- Pd2NiZn (space group P4/mmm): r2SCAN density of electronic states g(E) within roughly 0.4 eV on either side of the Fermi level 0.874 states/eV per atom
- Mg4Cu2Zn (space group R-3m): PBEsol wavenumber of the lowest-lying optical phonon at the Brillouin zone centre (negative if imaginary) 84.20 cm⁻¹
- Ir5Sn7 (space group I4mm), Pt_Ir (9-fold site), 1 out of 15: SCAN+rVV10 (remark: doubtful: it includes the strain energy of another functional's geometry) substitutional energy -0.49 eV
- CaZrGe2O7 (space group C2): TASK theoretical Eg 6.05 eV
- (100)-oriented ScNbPt2Sn2 surface (space group Pmn2_1), 8.8-Å-thick slab: HSE06 (remark: doubtful: it includes the strain energy of another functional's geometry) surface energy γ 1.85 J m-2
- Sc2BiSbTe6 (space group Pm), freestanding sheet, 1L: HSE06+D3 theoretical Eg 1.57 eV
- Mg14InSn (space group P4/mmm): WC density of electronic states g(E) within roughly 0.4 eV on either side of the Fermi level 0.409 states/eV per atom
- Ti2CuAl (space group P21/m): PET-OMat-S (machine-learned potential) cell volume per atom 15.4 Å3/atom
- Bi2O2Se (space group I4/mmm), S_Se, 1 out of 5: HSE06 substitutional energy 0.13 eV
- GeS2 (space group I-42d), Au_Ge, 1 out of 10: AM05 (remark: doubtful: it includes the strain energy of another functional's geometry) substitutional energy 3.23 eV
- W3Mo2S7Se3 (space group Cm), freestanding sheet, number of layers: 2: LDA hole effective mass mh* harmonically averaged over directions 1.175 m_e
- Ba2RuH6 (space group Fm-3m), V_Ru⁰, 36-atom supercell: BLYP (remark: doubtful: the result may have an error that comes from the set-up or the analysis) largest single-site spin moment (m_max) 0.379 μB
- Sn4As3S (space group Cmmm): AM05 (remark: doubtful: the cell's symmetry or starting geometry may have kept it from a lower structure) density of electronic states g(E) within roughly 0.4 eV on either side of the Fermi level 0.427 states/eV per atom
- TaNb7N8 (space group P-6m2): OFR2 (remark: doubtful: it includes the strain energy of another functional's geometry) E_form -1.38 eV atom⁻¹
- YAgS2, thin (001)-oriented layer, thickness ≈ 12 Å, indices referred to the ordered cell, O substituted for the outermost S: r2SCAN ionization potential 3.55 eV
- tetragonal BaO2, Si_O, 1 out of 16: optB88-vdW theoretical widest gap in the density of states around EF 1.204 eV, theoretical HOMO-LUMO gap 0.523 eV
- (110)-oriented Sc5MnCu4 surface (space group P4/mmm), 6.7-Å-thick slab: PBEsol surface energy γ 1.48 J m-2
- SrGaAlS4 (space group P4/nbm): PBEsol elastic stiffness c13 18.36 GPa, elastic stiffness c33 115.9 GPa, elastic stiffness c44 21.48 GPa, νH 0.245, longitudinal wave velocity of the polycrystalline aggregate 4.666 km s⁻¹, S-wave velocity of the polycrystalline material 2.713 km s⁻¹
- wurtzite BeO, Sb_Be, 1 out of 24: r2SCAN unit cell dimension a 2.744 Å, length of lattice vector c 4.496 Å, ⟨dNN⟩ (dopant site, 4-fold coordination) 2.159 Å, relative variation of the volume per atom 6.534 %
- PbHgS2 (space group P3m1): HSE06 unit cell dimension a 4.182 Å, length of lattice vector c 7.104 Å, mass per unit volume 7.284 g/cm³, nearest-neighbor distance averaged over all atoms 2.615 Å, mean bond length at the S site for 3-fold coordination 2.656 Å
- (001)-oriented Ta6Mo5Co surface (space group Immm), 20.2-Å-thick slab: PBEsol workfunction 4.76 eV
- SrRuIrO6 (space group P312), Kr_i⁰, 27-atom host supercell, chemical potentials taken from the elemental phases: r2SCAN+D3(BJ) (remark: doubtful) defect formation enthalpy ΔHf 4.38 eV
- WPd3Cu2 (space group P4/mmm), Co_Cu, 1 out of 8: LDA (remark: doubtful: it includes the strain energy of another functional's geometry) substitutional energy 0.82 eV
- RuPS (space group P2_1/c), Se_S, 1 out of 12: LDA (remark: doubtful: it includes the strain energy of another functional's geometry) substitutional energy 0.80 eV